Ti₀.₃₃₃₃O₀.₆₆₆₇ glass, substitutional lutetium impurity at the titanium site; HSE06 (remark: this method failed its lab check; a learned potential made the glass); standard deviation over sites of the transition level above valence band (0/-1) 0.27 eV